Calculated properties

Calculations on a neutral Bi vacancy in Bi2InSe4Cl (space group C2/m) (24-atom cell) with PBEsol yield a computed energy gap between occupied and unoccupied states of 0.000 eV. With r2SCAN, we obtain for the (100) surface plane of ordered TiTa0.5Nb1.5 (space group P-1) (slab thickness = 10.4 Å) a nearest-neighbor distance averaged over all atoms of 2.686 Å, a film thickness measured between the outermost atomic centers of 9.387 Å and a closest atom–atom distance of 2.556 Å. With HSE06, we obtain for a neutral vacancy on the Cu sublattice (VCu) (14-fold site) in YCu6Ge2 (space group P4/mmm) (relative to the pure elements, supercell of 36 atoms) (remark: doubtful: it includes the strain energy of another functional's geometry) an E_form of 0.90 eV. Calculations on Ta4VMo (space group I4/mmm) with r2SCAN yield a computed Eg of 0.00 eV.